(11-20)-oriented intermetallic Co3Ni2Ag surface (P-6m2), 3.8 Å thick film by hybrid DFT (HSE06) (remark: doubtful: it includes the strain energy of another functional's geometry) => surface energy σ 1.31 J m-2
dipotassium peroxide (KO) (Cmce), (110)-oriented surface, 4.8 Å thick film by r2SCAN+D3(BJ)-ATM => surface energy σ 0.47 J m-2
TaPt2 (I4/mmm), (110) surface, 7.2 Å film by HSE03+SOC (remark: doubtful: it includes the strain energy of another functional's geometry) => surface energy σ 1.97 J m-2
(010)-oriented Ba2N2At surface (C2/c), 6.6 Å thick film by DFT (r2SCAN) => surface energy σ 0.41 J m-2
(110)-oriented ZB indium monophosphide surface, 10.4 Å thick film by DFT (PBEsol) => surface energy σ 0.70 J m-2 [measured: surface energy 0.86 J/m² (single crystal, (110) face, indentation bend fracture)]
LaAg3In2 (P63/mmc), (10-10) surface, 8.3 Å film by PET-OMAD-S (machine-learned potential) => surface energy σ 0.90 J m-2
(10-11)-oriented RaAs2O6 surface (P-31m), 10.4 Å thick film by HISS (remark: doubtful: it includes the strain energy of another functional's geometry) => surface energy σ 0.55 J m-2
(100)-oriented intermetallic TiVAl2 surface (I4/mmm), 11.6 Å thick film by hybrid DFT (HSE06) (remark: doubtful: it includes the strain energy of another functional's geometry) => surface energy σ 1.96 J m-2
indium aluminum arsenide (InAl2As3) (Pmn21), (100)-oriented surface, 8.2 Å thick film by MS0 (remark: doubtful: it includes the strain energy of another functional's geometry) => surface energy σ 0.73 J m-2
(001)-oriented intermetallic AuAl surface (P4/nmm), 5.3 Å thick film by DFT (r2SCAN) => surface energy σ 0.85 J m-2
NbCu2 (I4/mmm), (100) surface, 5.4 Å film by DFT (PBEsol) => surface energy σ 2.45 J m-2
Ni5Si (Pmmn), (001) surface, 9.8 Å film by MACE-MPA-0 (machine-learned potential) => surface energy σ 2.85 J m-2
(010)-oriented GaAlNSb surface (Cc), 7.5 Å thick film by LDA (VWN) (remark: doubtful: it includes the strain energy of another functional's geometry) => surface energy σ 0.79 J m-2
(10-10)-oriented intermetallic CoAl5 surface (P-3m1), 7.3 Å thick film by hybrid DFT (HSE06) (remark: doubtful: it includes the strain energy of another functional's geometry) => surface energy σ 1.00 J m-2
HfZrN (P3m1), (11-20) surface, 14.5 Å film by BLYP (remark: doubtful: it includes the strain energy of another functional's geometry) => surface energy σ 1.56 J m-2
Co4Ni5 (I4/mmm), (100) surface, 11.0 Å film by DFT (r2SCAN) => surface energy σ 2.55 J m-2
(001)-oriented intermetallic Ta6Cr5Mn surface (Immm), 19.4 Å thick film by hybrid DFT (HSE06) (remark: doubtful: it includes the strain energy of another functional's geometry) => surface energy σ 3.22 J m-2
(110)-oriented intermetallic MgAg8Sn2 surface (C2/m), 11.8 Å thick film by SevenNet-l3i5 (machine-learned potential) => surface energy σ 0.77 J m-2
Au6In3Sb2 (P21/c), (001) surface, 9.8 Å film by OFR2 (remark: doubtful: it includes the strain energy of another functional's geometry) => surface energy σ 0.42 J m-2
trinickel aluminide (Ni3Al) (Pmmn), (001)-oriented surface, 12.8 Å thick film by EAM (force field) => surface energy σ 2.13 J m-2
hafnium zirconium niobium nitride (HfZr3NbN5) (I4mm), (110)-oriented surface, 6.8 Å thick film by DFT (r2SCAN) (remark: doubtful: the cells may differ in a second way, such as a distortion that only some of them made, so their differences needn't come from the stated change) => surface energy σ 1.56 J m-2
(11-20)-oriented intermetallic CoPtNi5 surface (R3m), 3.8 Å thick film by DFT (PBEsol) => surface energy σ 2.48 J m-2
(110)-oriented intermetallic LaYPdCu surface (F-43m), 10.0 Å thick film by hybrid DFT (HSE06) (remark: doubtful: it includes the strain energy of another functional's geometry) => surface energy σ 0.81 J m-2
Hf2Nb3TiC6 (C2/m), (110) surface, 9.0 Å film by PET-OMat-S (machine-learned potential) => surface energy σ 2.19 J m-2